Simulation summary

When the reaction O-H* + AlEt3 → O-AlEt2* + C2H6 (first ligand exchange) on monoclinic HfO₂(1̄11) with hydroxyl coverages of 2.3 OH/nm² (terminal) and 2.3 OH/nm² (bridging) (1.31 nm² simulation cell) is calculated with HSE06-D3(BJ)//r2SCAN+rVV10 (remark: not checked against measurements; other bonds change too), the energy of reaction between isolated reactants and isolated products is -3.27 eV and the ΔE_rxn from the separated reactants to the adsorbed products, prior to desorption is -2.66 eV.
When Ge on Al's site next to a vacancy of O in α-Al2O3 in R-3c (in its lowest form at each charge) is calculated with DD-r2SCAN (remark: the supercell may bias an open shell's anisotropy; not checked against measurements), the minimum principal component of the elastic dipole tensor for q = 0 (positive = expansive) is 4.7 eV, the middle principal value of the elastic dipole tensor Pij at q = 0 (positive = expands the crystal) is 8.9 eV and the highest principal component of the elastic dipole tensor, P_max (charge state 0, positive for expansion of the host) is 13.4 eV.
We ran PBE0-D3(BJ)//ωB97X-D3(BJ) on gaseous AlH(OSiH3) (name: hydrido(siloxo)aluminium) (remark: not checked against measurements) and found that its vertical IP is 8.00 eV, its adiabatic IE is 7.10 eV, its EA (vertical) is 0.85 eV, its EA_adiab is 1.25 eV and its first VDE of the corresponding monoanion is 1.74 eV.
When the transition state of the gas-phase silylation TiCpCl3 + SiH4 → Ti(SiH3)CpCl2 + HCl (along the singlet reaction coordinate) is calculated with ωB97X-D3(BJ), the breaking Ti–Cl bond length is 2.71 angstrom, the breaking-bond Ti-Cl MBO is 0.44, the breaking H–Si bond length is 2.03 angstrom, the breaking-bond H-Si MBO is 0.12, the forming Ti–Si bond length is 2.64 angstrom and the forming-bond Ti-Si Mayer BO is 0.79.
We ran r2SCAN+rVV10 on a single Ir atom on free-standing graphene with a single C vacancy (biaxial tension, 4%) (at the relaxed adatom position) (remark: this method missed its lab check) and found that its distance from the sheet's mid-plane is 0.98 angstrom.
We ran transition-state theory on rev-vdW-DF2//r2SCAN+rVV10 on the reaction Mo(NtBu)2(NMe2)2 → Mo(NtBu)2(NMe2)* + NMe2* (Mo(NtBu)2(NMe2)2 = bis(tert-butylimido)bis(dimethylamido)molybdenum) on bare TiN(100) (1.78 nm² cell, gas at 10 Pa) (remark: this method missed its lab check on sticking probabilities; the product can fall back, so it assumes a further step that takes 1 s) and found that its log10(r_net / s⁻¹) per site at 150 °C, competing reactions neglected is -1.8, its log10(r_net / s⁻¹) per site at 250 °C, competing reactions neglected is 0.3, its log10(r_net / s⁻¹) per site at 350 °C, competing reactions neglected is 0.6 and its log10(r_net / s⁻¹) per site at 450 °C, competing reactions neglected is 0.8.
We ran HSE06-D3(BJ)//r2SCAN+rVV10 on the reaction N-H* + HfCl4 → N-HfCl3* + HCl on (0001) surface of β-Si₃N₄ with 6.0 OH and 6.0 NH groups per square nanometre (1.50 nm² periodic slab model) (remark: not checked against measurements; other bonds change too; the slab has a lower form) and found that its ΔEr for forming the adsorbed products from the non-interacting reactants is 0.01 eV, its ΔE, separated reactants → separated products is 0.44 eV and its reaction energy for desorption of the gaseous product is 0.43 eV.
When the 11 O atoms (those within 4 Å of the defect) at an O vacancy (charge 0; the missing O was bonded to 1 In and 2 Zn; nearest metals In at 1.7 Å, Zn at 1.7 Å, Zn at 2.9 Å, Ga at 3.1 Å and Ga at 3.3 Å) in low-density a-InGaZnO₄ model with ρ = 5.24 g·cm⁻³ is calculated with DFT (r2SCAN) (remark: not checked against measurements; a learned potential made the glass), the average O 1s XPS binding-energy shift (initial-state approximation, referenced to the same atoms without the defect) is 0.11 eV.
When the gas-phase ion-pair formation e⁻ + GaMe(NCO) → GaMe⁺ + NCO⁻ + e⁻ is calculated with B2GP-PLYP-D3(BJ)//ωB97X-D3(BJ) (remark: not checked against measurements), the thermochemical threshold at 0 K is 7.20 eV.
When the gas-phase ion-pair process e⁻ + SiF₂(NH₂)₂ → SiF₂(NH₂)⁺ + NH₂⁻ + e⁻ is calculated with r2SCAN-D4//ωB97X-D3(BJ) (remark: not checked against measurements), the thermochemical threshold at 0 K is 11.87 eV.
When the gas-phase dissociative ionization e⁻ + RhCp(PH3) → Rh(PH3)⁺ + Cp + 2 e⁻ is calculated with r2SCAN-D4//ωB97X-D3(BJ) (remark: not checked against measurements; a ground state's spin is unsure), the thermochemical threshold at 0 K is 9.92 eV.
We ran rev-vdW-DF2 on r2SCAN+rVV10 geometries on one manganese atom on an unsupported 1T-ZrS₂ monolayer with two sulfur vacancies, one on each side, at the closest possible distance (remark: not checked against measurements; the empty opening is metastable) and found that its through-plane migration barrier across the sheet from the landing site is 1.24 eV.
We ran r2SCAN-D4/SMD//B3LYP-D4 on H₃PO₄-mediated Si–N bond breaking with H₃O⁺ participation in the Si(NHSiH₃)₂(OH)-NHSiH₃ cluster model of SiN_x in aqueous media (associative mechanism, 3 additional explicit waters, preformed etchant complex at 1 mol/L) (remark: this method missed its lab check) and found that its TS3 free energy vs. free reactants (Si-N bond rupture, 25 °C) is 3.1 kJ/mol and its Gibbs free energy change from the separated reactants to the product complex at 25 °C is -41.6 kJ/mol.
We ran PBEsol on rescaled r2SCAN geometries (VASP) on Ge_In at the (111) intrinsic stacking fault in indium antimonide in F4̄3m (+1 charge state, referenced to the corresponding bulk site on the energetically favored side of the polar fault) (remark: not checked against measurements; uncertain by about 0.005 eV from the potential step across the fault) and found that its E_seg (hexagonal stacking, 0.5 Å from the fault midplane toward the cation face) is 0.011 eV, its site energy at 3.3 Å from the fault center toward the anion face (hexagonal stacking) is 0.021 eV and its site energy at 4.3 Å from the fault center toward the cation face (cubic stacking) is 0.008 eV.
We ran ωB97X-D3(BJ) on the transition state of the gas-phase oxygen transfer MoOCl3 + CO → MoCl3 + CO2 (on the doublet surface) and found that its breaking Mo–O bond length is 1.80 angstrom, its breaking-bond Mo-O MBO is 1.32, its forming C–O bond length is 1.60 angstrom and its forming-bond C-O Mayer BO is 0.50.
When the jump of one solute Cu atom into a neighboring Al vacancy in Al in Fm-3m (2.83 Å jump with fractional vector 0, 0.5, 0.5) is calculated with RPBE (remark: not checked against measurements), the activation barrier for the jump is 0.47 eV.